Task: estimate the GGA-PBEsol result for the band of the torsion of OH bonded to B (mixed with the torsion of OH bonded to Si; the higher in wavenumber of 2 such; one mode per cell) at the reacting site before the step B-O-H* + Hf(NMe2)4 → B-O-Hf(NMe2)3* + HNMe2 (earlier: BCl3 binds at O-H and loses Cl as HCl, then H2O replaces the grafted group's Cl with OH, releasing HCl (twice)) on α-cristobalite SiO2(101) surface with 4.9 single silanol groups per nm² (A_cell = 1.6 nm²) (remark: not checked against measurements; rough, from few k-points).
Answer: infrared band strength per cell, summed over the two in-plane axes 42 km/mol